Calculated properties

compound & space group & method & remark & result & experiment \\
\hline
Sr2AlSbTe5 & Cmc21 & r2SCAN+rVV10 & - & gap slope with pressure -8.9 meV/GPa; computed gap slope with log volume 0.32 eV; computed least direct gap slope with log volume 0.19 eV; hydrostatic bulk modulus 35.9 GPa & - \\
Rb$_{2}$SiP$_{4}$O$_{13}$ & P-1, #2 & DFT-r2SCAN & - & gap slope with pressure 141 meV/GPa; computed gap slope with log volume -4.27 eV; computed least direct gap slope with log volume -4.21 eV; hydrostatic bulk modulus 30.2 GPa & - \\
SrSnVO5 & C2/c & r2SCAN+U & - & gap slope with pressure 8.9 meV/GPa; computed gap slope with log volume -0.94 eV; computed least direct gap slope with log volume -1.42 eV; log moment slope with log volume 0.10; hydrostatic bulk modulus 105 GPa & - \\
CrTiF6 & C2/m & r2SCAN+U & - & gap slope with pressure 22.0 meV/GPa; computed gap slope with log volume -0.94 eV; computed least direct gap slope with log volume -1.26 eV; log moment slope with log volume 0.01; hydrostatic bulk modulus 42.8 GPa & - \\
NaSm3GeS7 & P63 & DFT-r2SCAN & 4f levels left out & gap slope with pressure -33.8 meV/GPa; computed gap slope with log volume 2.29 eV; computed least direct gap slope with log volume 1.86 eV; hydrostatic bulk modulus 67.8 GPa & - \\
C$_{12}$H$_{11}$Br$_{2}$NO$_{2}$ & P-1, #2 & r2SCAN+rVV10 & - & gap slope with pressure -94.8 meV/GPa; computed gap slope with log volume 1.21 eV; computed least direct gap slope with log volume 1.21 eV; hydrostatic bulk modulus 12.8 GPa & - \\
AuP & Imma, #74 & DFT-r2SCAN & - & gap slope with pressure 117 meV/GPa; computed gap slope with log volume -1.28 eV; computed least direct gap slope with log volume -0.17 eV; hydrostatic bulk modulus 11.0 GPa & - \\
Sn$_{3}$B$_{3}$O$_{7}$F & Pna2$_{1}$, #33 & DFT-r2SCAN & - & gap slope with pressure -192 meV/GPa; computed gap slope with log volume 5.01 eV; computed least direct gap slope with log volume 5.09 eV; hydrostatic bulk modulus 26.1 GPa & - \\
Ba$_{2}$Nd$_{2}$Cu$_{2}$Ti$_{2}$O$_{11}$ & P4/mmm, #123 & DFT-r2SCAN & 4f levels left out; 4f moments left out & gap slope with pressure 6.8 meV/GPa; computed gap slope with log volume -0.96 eV; log moment slope with log volume 0.09; hydrostatic bulk modulus 141 GPa & - \\
ZnSi$_{23}$ & Pm-3n, #223 & DFT-r2SCAN & - & gap slope with pressure -35.9 meV/GPa; computed gap slope with log volume 2.96 eV; computed least direct gap slope with log volume 2.71 eV; hydrostatic bulk modulus 82.3 GPa & - \\
CeHo$_{3}$S$_{6}$ & P2$_{1}$/m, #11 & DFT-r2SCAN & 4f levels left out; 4f moments left out & gap slope with pressure -65.9 meV/GPa; computed gap slope with log volume 5.05 eV; computed least direct gap slope with log volume 5.43 eV; log moment slope with log volume 0.13; hydrostatic bulk modulus 76.6 GPa & - \\
CClF3 & Cmc21 & r2SCAN+rVV10 & - & gap slope with pressure 5.6 meV/GPa; computed gap slope with log volume -0.05 eV; computed least direct gap slope with log volume -0.04 eV; hydrostatic bulk modulus 9.1 GPa & - \\
colquiriite-type LiCaGaF$_{6}$ & - & DFT-r2SCAN & - & gap slope with pressure 67.3 meV/GPa; computed gap slope with log volume -4.79 eV; computed least direct gap slope with log volume -4.99 eV; hydrostatic bulk modulus 71.1 GPa & - \\
La3OsO7 & Cmcm & DFT-r2SCAN & - & gap slope with pressure -14.8 meV/GPa; computed gap slope with log volume 1.79 eV; computed least direct gap slope with log volume 1.47 eV; log moment slope with log volume 0.03; hydrostatic bulk modulus 121 GPa & - \\
FeIn(BO3)2 & R-3 & r2SCAN+U & - & gap slope with pressure 14.8 meV/GPa; computed gap slope with log volume -2.64 eV; computed least direct gap slope with log volume -2.33 eV; log moment slope with log volume 0.01; hydrostatic bulk modulus 178 GPa & - \\
CsAgMgTe$_{2}$ & I-4m2, #119 & r2SCAN+rVV10 & - & gap slope with pressure 109 meV/GPa; computed gap slope with log volume -2.68 eV; computed least direct gap slope with log volume -2.68 eV; hydrostatic bulk modulus 24.6 GPa & - \\
NaCdP & Pnma & DFT-r2SCAN & - & gap slope with pressure 72.9 meV/GPa; computed gap slope with log volume -3.62 eV; computed least direct gap slope with log volume -3.62 eV; hydrostatic bulk modulus 49.6 GPa & - \\
Ag$_{2}$ZnMnO$_{4}$ & P2/m, #10 & r2SCAN+U & - & gap slope with pressure 3.8 meV/GPa; computed gap slope with log volume -0.53 eV; computed least direct gap slope with log volume -0.58 eV; log moment slope with log volume 0.63; hydrostatic bulk modulus 140 GPa & - \\
LiYSiO$_{4}$ & P2$_{1}$/c, #14 & DFT-r2SCAN & - & gap slope with pressure 43.1 meV/GPa; computed gap slope with log volume -5.13 eV; computed least direct gap slope with log volume -5.13 eV; hydrostatic bulk modulus 119 GPa & - \\
Sc$_{2}$S$_{3}$ & C2/m, #12 & DFT-r2SCAN & - & gap slope with pressure -57.3 meV/GPa; computed gap slope with log volume 3.51 eV; computed least direct gap slope with log volume 1.36 eV; hydrostatic bulk modulus 61.3 GPa & - \\
LaCuTeS & P2$_{1}$/c, #14 & DFT-r2SCAN & - & gap slope with pressure -10.1 meV/GPa; computed gap slope with log volume 0.64 eV; computed least direct gap slope with log volume 0.64 eV; hydrostatic bulk modulus 64.1 GPa & - \\
SrZrSi2O7 & C2 & DFT-r2SCAN & - & gap slope with pressure 46.5 meV/GPa; computed gap slope with log volume -6.32 eV; computed least direct gap slope with log volume -5.88 eV; hydrostatic bulk modulus 136 GPa & - \\
MgIn2SnAs4 & I-42m & r2SCAN+rVV10 & - & gap slope with pressure 90.2 meV/GPa; computed gap slope with log volume -5.20 eV; computed least direct gap slope with log volume -5.20 eV; hydrostatic bulk modulus 57.6 GPa & - \\
FeCl$_{2}$ & C2/m, #12 & r2SCAN+U+rVV10 & - & gap slope with pressure -38.7 meV/GPa; computed gap slope with log volume 0.88 eV; computed least direct gap slope with log volume 1.02 eV; log moment slope with log volume 0.01; hydrostatic bulk modulus 22.7 GPa & FeCl2 (R-3m): bulk modulus 35.3 GPa \\